Computed values

According to HSE06@PBE, CdMgC2S6 (R-3) (+1% biaxial strain in the (0001) plane) has a calculated minimum direct band gap of 2.275 eV. At the HSE06@PBE level, Ga5AlPAs5 (P3m1) (+1% uniaxial strain along [1-100]) shows a calculated minimum direct band gap of 1.126 eV.